rev-vdW-DF2//r²SCAN+rVV10 predicts that the reaction MoO2Cl2 → MoO2Cl2* (between the inhibitors) at a full inhibitor layer of butylsilane (bound by SiH3(nBu) → SiC4H11* + ½ H2; 5.6 per nm²) on clean TiN(100) (1.78 nm² supercell) (remark: not checked against measurements; the reference layer relaxed to a lower form; the top may be a constrained point on the way into the layer) has a transition-state energy (relative to the separated reactants) of 2.95 eV and an activation barrier (from the adsorbed state) of 3.21 eV.

r²SCAN+rVV10 gives the reaction [C7H5O2]* + MoCl5 → Cl* + [C7H5O2]MoCl4 at a full inhibitor layer of benzoic acid (bound by PhCOOH + OH* → C7H5O2* + H2O; 3.4 per nm²) on amorphous SiO₂ with 4.1 OH/nm² (1.45 nm² supercell) (remark: not checked against measurements; one patch of a glass that a learned potential made; the slab has a lower form) a transition-state energy (relative to the separated reactants) of 1.46 eV, an activation barrier (from the adsorbed state) of 2.18 eV, a reaction energy (from the separated reactants to the adsorbed products) of -1.03 eV and a reaction energy (from the separated reactants to the separated products) of -0.07 eV.

rev-vdW-DF2//r²SCAN+rVV10 gives the reaction Hf(NMe2)4 → C8H23HfN4* + H* (by C-H scission; Hf(NMe2)4 = tetrakis(dimethylamido)hafnium) at a full inhibitor layer of p-toluidine (bound by toluidine → C7H8N* + ½ H2; 1.9 per nm²) on clean Ru(0001) (1.57 nm² supercell) (remark: not checked against measurements; an unconfirmed saddle) a transition-state energy (relative to the separated reactants) of 0.81 eV, an activation barrier (from the adsorbed state) of 1.52 eV and a shift of the transition-state energy by the inhibitor (inhibited less uninhibited surface, each at its best site) of 3.64 eV.

r²SCAN+rVV10 predicts that the reaction Ru(EtCp)2 → C14H17Ru* + H* (by C-H scission, on the surface's metal atoms; Ru(EtCp)2 = bis(ethylcyclopentadienyl)ruthenium) at a full inhibitor layer of butanethiol (bound by BuSH → C4H9S* + ½ H2; 5.3 per nm²) on W(110), with half a layer of O in threefold hollows (2×1) (1.70 nm² cell) (remark: not checked against measurements; from a constrained structure, not a true saddle) has a transition-state energy (relative to the separated reactants) of 6.23 eV, an activation barrier (from the adsorbed state) of 6.88 eV and a shift of the transition-state energy by the inhibitor (inhibited less uninhibited surface, each at its best site) of 6.72 eV.

ωB97M-V//r²SCAN+rVV10 predicts that the reaction [C4H9S]* + ZnEt2 → Et* + [C4H9S]ZnEt (ZnEt2 = diethylzinc) at a full inhibitor layer of butanethiol (bound by BuSH + OH* → C4H9S* + H2O; 3.3 per nm²), less one molecule per cell, on amorphous HfO₂ with 6.7 OH/nm² (1.19 nm² supercell) (remark: not checked against measurements; one patch of a glass that a learned potential made) has a transition-state energy (relative to the separated reactants) of 0.19 eV, an activation barrier (from the adsorbed state) of 1.00 eV, a reaction energy (from the separated reactants to the adsorbed products) of 0.11 eV and a reaction energy (from the separated reactants to the separated products) of 1.92 eV.

rev-vdW-DF2//r²SCAN+rVV10 predicts that the reaction Si2Cl6 → Si(SiCl3)Cl2* + Cl* at a full inhibitor layer of aniline (bound by aniline → C6H6N* + ½ H2; 5.4 per nm²), less one molecule per cell, on clean Cu(111) (1.48 nm² supercell) (remark: not checked against measurements) has a transition-state energy (relative to the separated reactants) of 1.56 eV, an activation barrier (from the adsorbed state) of 1.87 eV, a shift of the transition-state energy by the inhibitor (inhibited less uninhibited surface, each at its best site) of 1.30 eV and a reaction energy (from the separated reactants to the adsorbed products) of -0.35 eV.